Calculated properties

| formula | space group | system | method | remark | result |
|---|---|---|---|---|---|
| Ag | Fm-3m | Hf on Ag's site | RPBE on r2SCAN geometries | not checked against measurements | E_sol(Hf) vs. bulk Hf 0.60 eV |
| uncovered Pt(110) substrate | - | recoil ejection of Pt from the surface, primary knock-on atom: outermost Pt with 7 Pt–Pt bonds to the surface, 6.973 eV along the outward normal, 0.87 nm² simulation cell, 0 K, one trajectory | r2SCAN molecular dynamics | - | force on Pt at 236.06 fs (positive back toward the surface) 0.68 eV/Å; force on Pt at 314.06 fs (positive back toward the surface) 0.17 eV/Å |
| alpha-Al2O3 | R-3c | Zr on Al's site next to interstitial H, charge -2, spin 1, about C3 symmetry, nucleus: O with 4 Al at 1.84 to 2.00 Å, 3.21 Å from the atom with the most spin, mean of 3 alike | hybrid DFT (HSE06) | - | smallest-magnitude principal value of the ¹⁷O hyperfine tensor -8.39 MHz; ¹⁷O principal hyperfine coupling constant (middle by magnitude) -8.57 MHz; principal component of A(¹⁷O) with the largest absolute value -11.0 MHz; A_iso^core(¹⁷O) 0.34 MHz |
| the gas-phase addition MoO2(acac)2 + N2H4 → MoO(NH2NH)(acac)2(OH) | - | acac: acetylacetonate | transition-state theory with Eckart tunneling on PW6B95-D3(BJ)//ωB97X-D3(BJ) | not checked against measurements; part of the path wasn't followed, so the barrier may be higher; may be far slower at low pressure | log10 rate constant (cm3 molecule-1 s-1, 100 °C, high-P limit) -30.2; log10 rate constant (cm3 molecule-1 s-1, 200 °C, high-P limit) -27.2; log10 rate constant (cm3 molecule-1 s-1, 300 °C, high-P limit) -25.1; log10 rate constant (cm3 molecule-1 s-1, 400 °C, high-P limit) -23.6 |
| magnesium-doped GaAlAs2 (P-4m2) with [Mg_Ga] = 1.4×10²¹ cm⁻³ (12.5% of that sublattice) | - | ordered alloy, periodic dopants in charge state q = 0, undoped lattice parameters from r2SCAN, w/o SOC | HSE06 on r2SCAN geometries | not checked against measurements | energy shift on doping of the lowest component of the split conduction band minimum 0.041 eV; spectral weight of the lowest level of the split conduction band edge 49 %; doping-induced energy shift of the second level from the bottom of the split CB edge manifold 0.433 eV; spectral weight of the first excited sublevel of the split conduction band minimum (CBM) 38 % |
| elementary step CoI* → Co* + I* on Co/Si-terminated CoSi2(110) | - | - | r2SCAN+rVV10//rev-vdW-DF2 | the same calculation in rev-vdW-DF2 missed its lab check | barrier height from the adsorbed reactant to the transition state 0.36 eV |
| amorphous phase of InGaZnO4 (270 K/ps quench) | - | In atom (with a share of the trapped electrons; neighbours O at 2.08, 2.10 and 2.23 Å; nearest metal Zn at 2.66 Å; 1.57 Å from the defect) at an O vacancy with one H 3.5 Å away (charge -1; as H on metal; the missing O was bonded to 1 In and 3 Zn; the metals nearest to the vacant site are In at 1.6 Å, In at 1.8 Å, Zn at 2.0 Å, Zn at 3.6 Å and In at 3.9 Å) | LAK ΔSCF on r2SCAN geometries | not checked against measurements; a learned potential made the glass; metals trap two of the electrons, and in HSE06 such forms are almost never as stable as charge +1; includes a lasting rearrangement of the glass; without the cell's charged background, about 0.2 eV higher per unit of positive charge | XPS chemical shift ΔEb of the In 3d level relative to its mean in the defect-free film 0.41 eV |
| fifth transition state in the aqueous cleavage of the Si-O bond of SiF3-OAl(OH)3⁻ (a cluster model of a silicate of Al) by HF | - | 3 further explicit waters, etchant at 1 mol/L, associative path; at this point: Si-O breaks | B3LYP-D4/C-PCM | - | interatomic distance r(Si-O) for the bond to the departing group 2.896 Å; imag. freq. (abs. value) 89 cm^-1 |
| Ga-Zn-O in the amorphous phase (Ga:Zn at. ratio 1:1) | - | O atom (bonded to 3 Ga and 1 Zn; 3.79 Å from the defect) at interstitial H (charge +1; as a hydroxyl; nearest metals Ga at 2.3 Å, Zn at 2.4 Å, Zn at 2.5 Å, Ga at 2.7 Å and Ga at 2.8 Å) | LAK on r2SCAN geometries | such values missed their lab check; a learned potential made the glass | nuclear quadrupole coupling constant C_Q of ¹⁷O 2.67 MHz |
| bulk Ni | Fm-3m | etch reaction Ni(s) + 2 HCOOH(g) → Ni(HCOO)2(g) + H2(g) | rev-vdW-DF2//r2SCAN+rVV10 | only r2SCAN+rVV10 has a lab check's verdict; another spin state is close in energy | overall reaction energy per removed atom 2.10 eV |
| Si-doped InSb (F-43m, 2.3×10²⁰ cm⁻³, 1.56% of In sites substituted) | - | without spin-orbit coupling, r2SCAN+rVV10 cell size and shape kept as before doping, periodically spaced neutral dopants | DFT (r2SCAN) | not checked against measurements; the sampled k-points may miss some valleys | Fermi energy above the conduction band edge for jellium doping of the pure host to the same electron density 0.841 eV |
| splitting of CH3OH* into CH3* and OH* on the (211) face of iridium with preadsorbed fluorine at 12.8 × 10¹⁴ cm⁻² | - | surface cell area 1.09 nm² | harmonic transition-state theory on rev-vdW-DF2 | this method missed its lab check on clean surfaces' barriers; the barrier may be far too high, as the path may not begin at the reactant's lowest pose | lg(k_fwd/s⁻¹) at 200 °C -5.9; lg(k_fwd/s⁻¹) at 300 °C -2.6; lg(k_fwd/s⁻¹) at 400 °C -0.2 |
| the aqueous equilibrium [Au(C2H5NO2)(OH)(H2O)2]²⁺ + C2H4NO2⁻ ⇌ [Au(C2H4NO2)2]⁺ + 3 H2O | - | ligand, in any protonation state: glycinate | r2SCAN-D4/SMD//B3LYP-D4 with 12 explicit outer waters | the same calculation in ωB97M-V/SMD missed its lab check; the method's mean absolute error on like measurements is 2.9 log units; a structure keeps a stray imaginary mode | log stability constant (log₁₀ K) at 25 °C 14.9 |
| Rh growth on Rh(111) by thermal ALD, half-cycle A: RhH(PF3)4, half-cycle B: N2H4 | - | doses: 10 Pa for 2 s then 100 Pa for 10 s, with 5 s purges | a mean-field microkinetic model on r2SCAN+rVV10//rev-vdW-DF2 (worse than guessing on published processes) | this model missed its lab check; the slab's lower magnetic state isn't used; no growth of Rh, with solid Rh2P favoured; that may be false, as this functional puts deposition too far uphill; the precursor alone deposits more if its residues can form a compound; not yet steady | net Rh GPC at 300 °C 0.10 atoms/nm²; net Rh GPC at 400 °C 0.051 atoms/nm² |
| cubic osmium monosilicide | Pm-3m | self-supporting film (orientation (110), thickness 2.91 nm), 14-monolayer film, J ∥ [001], 300 K | DFT (r2SCAN) | not checked against measurements | Sharvin conductance per unit width 19.5 G₀/nm; specific ballistic conductance Gb/A 0.519 ×10¹⁵ S/m²; ballistic conductance per unit area relative to bulk 1.20; electrical conductivity normalized to the bulk value for the same constant relaxation time 0.861 |
| aqueous conversion of [Y(C2H5O7P2)(H2O)6] (square antiprismatic, singlet, ligand bound by 2 phosphoryl O, protonated at alcohol O and phosphoryl O) to [Y(C2H5O7P2)(H2O)4] (capped trigonal prismatic, singlet, ligand bound by 3 phosphoryl O, protonated at alcohol O and phosphoryl O) | - | balanced by liquid water; ligand, in any protonation state: 1-hydroxyethane-1,1-diphosphonate | LC-ωPBE-D3(BJ)/SMD//B3LYP-D4 with no outer waters | not checked against measurements | change in standard Gibbs free energy at 25 °C -1.0 kJ mol⁻¹ |
| zirconium incorporated at one Al lattice site 4.0 Å beneath the Al3Ti(110) surface (Al-terminated) | - | - | BEEF-vdW on rescaled rev-vdW-DF2 geometries | the same calculation in rev-vdW-DF2 missed its lab check on pure metals | ΔE_sub (Zr from Zr(s), Al to Al(s)) 0.48 eV |
| amorphous In-Ga oxide (In:Ga = 1:2) | - | O atom (bonded to 1 In and 2 Ga; 2.91 Å from the defect) (the lower in coupling of 2 such) at an O vacancy (charge 0; the missing O was bonded to 1 In and 2 Ga; nearest metals Ga at 1.5 Å, In at 1.5 Å, Ga at 2.5 Å, Ga at 3.3 Å and In at 3.4 Å) | HSE06 on r2SCAN geometries | such values missed their lab check; a learned potential made the glass | nuclear quadrupole coupling constant C_Q of ¹⁷O -4.50 MHz |
| gaseous AsHMe | - | name: hydrido(methyl)arsenic | binary-encounter-Bethe (BEB) theory on G0W0 levels//ωB97X-D3(BJ) | not checked against measurements | electron-impact ionization rate constant (Maxwellian EEDF, Te = 2 eV) 3.8e-16 m³/s; electron-impact ionization rate constant (Maxwellian EEDF, Te = 3 eV) 2.6e-15 m³/s; electron-impact ionization rate constant (Maxwellian EEDF, Te = 5 eV) 1.5e-14 m³/s; electron-impact ionization rate constant (Maxwellian EEDF, Te = 10 eV) 6.6e-14 m³/s |
| adsorbate-free Pd (111) facet | - | C atom (bonded to 3 H and C) of intact adsorbed EtSH, coverage 0.95 × 10¹⁴ cm⁻² | PBEsol ΔSCF on r2SCAN+rVV10 geometries | its lab check passed, but had no case like this | C 1s core-level binding energy relative to EF (calibrated against one experimental peak) 284.60 eV |
| HfO2(001) (monoclinic, clean surface) | - | surface Hf atom (bonded to 5 O, and to S of the adsorbate; 0.8 Å below the adsorbate-free surface's top heavy atom) beside intact adsorbed H2S, coverage 0.95 × 10¹⁴ cm⁻² | HSE06 ΔSCF on r2SCAN+rVV10 geometries | its lab check passed, but had no case like this; the surface is metastable, as it has a lower form; at best metastable, as a reacted form is lower; less sure for a transition metal in a compound | hafnium 4f7/2 core-electron binding energy shift (ΔCEBE) from the same level in the substrate -0.01 eV |
| Al vacancy near the heterointerface of Al0.5Ga0.5N grown pseudomorphically on GaN(0001) | - | 4.1 Å into Al0.5Ga0.5N from interface 1, Ga-face (0001) GaN against Al0.5Ga0.5N, site bonded to 4 N | DFT (r2SCAN) | one site in one model; one charge is only metastable; the defect moves or rebonds away from this site; a broken-symmetry spin state; the same calculation in HSE06 missed its lab check | E(+2/+1) − EV, with EV of GaN -0.20 eV |
| partially F-terminated AlN(0001) (three F to every four top Al atoms) | - | Cl atom (in ClH2Si; bonded to Si, and to Al of the surface) of reacted SiH2Cl2 (split into ClH2Si (on Al and F) and Cl (on Al)), coverage 1.00 × 10¹⁴ cm⁻² | r2SCAN ΔSCF on r2SCAN+rVV10 geometries | not checked against measurements; the slab has an unscreened polarization field; other products may be lower | Cl 2p3/2 BE shift (reference: Cl attached to Si in SiH2Cl2 vapor) 0.66 eV; initial-state contribution to the chlorine 2p3/2 chemical shift from chlorine bonded to silicon in SiH2Cl2 vapour 2.05 eV; Cl 2p3/2 BE shift due to final-state effects, referenced to Cl bound to Si in SiH2Cl2 vapor -1.39 eV |
| amorphous In-Ga oxide (In:Ga = 3:1) | - | Ga atom (bonded to 5 O; 2.61 Å from the defect) at an O vacancy (charge +2; the missing O was bonded to 3 In and 1 Ga; nearest metals In at 2.1 Å, In at 2.2 Å, In at 2.6 Å, Ga at 2.6 Å and In at 3.6 Å) | DFT (r2SCAN) | such values missed their lab check; a learned potential made the glass | NQCC C_Q for Ga-71 -17.6 MHz; EFG tensor asymmetry 0.54 |